{"formula": "Li5Cr3(PO4)4", "sg": "P1", "xc": "r²SCAN+U", "volume [Å³/atom]": 10.6}
{"formula": "ordered Zr₂.₅Ti₀.₅Pd₂", "sg": "P4/mmm", "xc": "r2SCAN", "shear modulus [GPa]": 34.2, "Young's modulus [GPa]": 94.4, "Poisson ratio": 0.38, "density [g/cm³]": 8.18, "hydrostatic bulk modulus [GPa]": 130, "universal anisotropy index": 0.44}
{"formula": "Rb2 Sn1 Te5", "sg": "I4/mcm", "xc": "r²SCAN+rVV10", "energy above hull [meV/atom]": 0.0, "cohesive energy [eV/atom]": 2.87, "density [g/cm³]": 5.28, "formation energy with spin-orbit coupling [eV/atom]": -0.656, "measured": "Rb2 Sn1 Te5 (tetragonal): density 5.31 g/cm³ (X-ray density)"}
{"formula": "Br11 Hg5 Tl1", "sg": "C2/m", "xc": "r²SCAN+rVV10", "band centre from the valence band top (filled shells, Br 4p) [eV]": -1.45}